PBEsol on HSE06 bands + SOC gives CsLiMgS₂ (I4̄m2) (remark: doubtful: the result may have an error that comes from the set-up or the analysis) an electron mobility at 300 K (mean over directions) of 51.65 cm²/(V s), an electron mobility at 300 K (in the basal plane) of 54.67 cm²/(V s) and an electron mobility at 300 K (along c) of 45.62 cm²/(V s). PBEsol on HSE06 bands + SOC gives InGaAl₂N₄ (Amm2) an electron mobility at 300 K (mean over directions) of 1053 cm²/(V s) and a hole mobility at 300 K (mean over directions) of 74.91 cm²/(V s). PBEsol on HSE06 bands + SOC gives ScIn₂AlN₄ (Amm2) (P = 10 GPa) an electron mobility at 300 K (mean over directions) of 801.0 cm²/(V s) and a hole mobility at 300 K (mean over directions) of 16.84 cm²/(V s). PBEsol on HSE06 bands + SOC gives Sc₂AlN₃ (I4/mmm) (-1% (001) biaxial strain) an electron mobility at 300 K (mean over directions) of 389.1 cm²/(V s), an electron mobility at 300 K (in the strained plane, on average) of 550.2 cm²/(V s), an electron mobility at 300 K (normal to the strained plane) of 67.08 cm²/(V s), a hole mobility at 300 K (mean over directions) of 233.6 cm²/(V s), a hole mobility at 300 K (in the strained plane, on average) of 275.2 cm²/(V s) and a hole mobility at 300 K (normal to the strained plane) of 150.3 cm²/(V s).